Calculated properties

Compound & Case & Method & Remark & E/atom above the bulk metal [eV] & Average binding energy per atom of the supported cluster, free-atom reference (positive = bound) [eV] & Splitting energy into 2-atom + 2-atom adsorbed clusters [eV] \\
\hline
Pd_4 on fully CH$_3$-terminated Si(111) (one CH$_3$ on each top Si atom) & lowest-energy geometry found, no chemical reaction with the support & rev-vdW-DF2 & the same calculation in r2SCAN+rVV10 missed its lab check; a much lower form may have been missed; rests on an intact structure that is metastable against reacting with the surface & 2.11 & 1.92 & 1.42 \\